Calculated properties

| formula | case | functional | remark | result |
|---|---|---|---|---|
| Sn on Zn's site with added H near the interface of amorphous Al2O3 on amorphous InGaZn4O7 | 0.3 Å into the amorphous InGaZn4O7 from interface 1 | HSE | one site in one model; its depth differs with its charge; not checked against measurements | E_bind of H (isolated-atom reference, positive = stable against loss of the atom), EF at the amorphous InGaZn4O7 VBM 4.82 eV; binding energy of H relative to a free H atom (positive if bound), Fermi level at midgap of amorphous InGaZn4O7 3.58 eV |
| Si on Ga's site with added H near the interface of amorphous HfO2 on amorphous InGa3Zn2O8 | 3.0 Å into the amorphous InGa3Zn2O8 from interface 1 | HSE | one site in one model; not checked against measurements | E_bind of H (isolated-atom reference, positive = stable against loss of the atom), EF at the amorphous InGa3Zn2O8 VBM 5.76 eV; binding energy of H relative to a free H atom (positive if bound), Fermi level at midgap of amorphous InGa3Zn2O8 4.33 eV; binding energy of H relative to a free H atom (positive if bound), Fermi level at the CBM of amorphous InGa3Zn2O8 2.90 eV |